formula & space group & case & functional & result \\
\hline
cubic IrCd$_{2}$ & Fm$\bar{3}$m & - & WC & density of states within about 0.2 eV of the Fermi level 0.422 states/eV per atom; mean Fermi velocity 6.104 10⁵ m/s \\
Al$_3$Cu$_3$NbTa & P4mm & - & DFT-PBEsol & density of states within about 0.2 eV of the Fermi level 0.520 states/eV per atom; shear modulus (Hill average) 69.30 GPa; Young's modulus (Hill average) 179.7 GPa; elastic constant C11 214.4 GPa; elastic constant C12 121.8 GPa; elastic constant C13 112.0 GPa \\
Nb & Fddd & - & PBEsol+SOC & density of states within about 0.2 eV of the Fermi level 1.133 states/eV per atom; mean Fermi velocity 5.550 10⁵ m/s \\
CdSnSe2 & P4/mmm & - & MS2 & density of states within about 0.2 eV of the Fermi level 0.179 states/eV per atom; mean Fermi velocity 7.448 10⁵ m/s \\
Ir2B3 & P63/mmc & - & DFT (LDA) & density of states within about 0.2 eV of the Fermi level 0.231 states/eV per atom \\
tetragonal MgPt$_{2}$In & I4/mmm & (001) biaxial strain, ε$_{∥}$ = +3%, ε$_{⊥}$ = 0 & DFT (LDA) & density of states within about 0.2 eV of the Fermi level 0.351 states/eV per atom; mean Fermi velocity 7.645 10⁵ m/s; energy relative to the unstrained cell 30.33 meV/atom; mean in-plane stress, positive in tension 9.352 GPa \\
tetragonal Mg$_{3}$Y$_{2}$Sc & P4/mmm & - & optB88-vdW & density of states within about 0.2 eV of the Fermi level 1.298 states/eV per atom \\
NaZr2AsTe2 & R-3m & - & DFT-PBEsol & density of states within about 0.2 eV of the Fermi level 0.312 states/eV per atom; shear modulus (Hill average) 30.44 GPa; Young's modulus (Hill average) 77.41 GPa; elastic constant C11 102.5 GPa; elastic constant C12 38.19 GPa; elastic constant C13 36.93 GPa \\
Mo4C3Si & Pmm2 & - & optB88-vdW & density of states within about 0.2 eV of the Fermi level 0.361 states/eV per atom \\
cubic BaSrFe$_{2}$O$_{6}$ & Fm$\bar{3}$m & - & PBEsol+SOC & density of states within about 0.2 eV of the Fermi level 0.226 states/eV per atom; largest spin moment on one atom 2.785 μB; largest orbital moment on one atom, in size 0.025 μB \\
W2N & P63/mmc & +1.6% biaxial strain in the (0001) plane & WC & density of states within about 0.2 eV of the Fermi level 0.698 states/eV per atom; energy relative to the unstrained cell 13.97 meV/atom; mean in-plane stress, positive in tension 11.14 GPa \\
H2Hg2O3 & P-3m1 & on the lattice of H2Cd2O3 & BEEF-vdW & density of states within about 0.2 eV of the Fermi level 0.278 states/eV per atom \\
TiNiSi4 & R-3m & -0.75% uniaxial strain along [11-20] & DFT-PBEsol & density of states within about 0.2 eV of the Fermi level 0.352 states/eV per atom; energy relative to the unstrained cell 0.400 meV/atom; uniaxial stress, positive in tension -1.179 GPa \\
tetragonal VMoN & P4/nmm & - & MS-B86bl & density of states within about 0.2 eV of the Fermi level 0.595 states/eV per atom \\
orthorhombic WNbCSi & Pmm2 & - & DFT-HSE06 & density of states within about 0.2 eV of the Fermi level 0.306 states/eV per atom; mean Fermi velocity 5.312 10⁵ m/s \\
TiIrCu2 & P4/mmm & - & DFT (LDA) & density of states within about 0.2 eV of the Fermi level 0.857 states/eV per atom; mean Fermi velocity 2.681 10⁵ m/s \\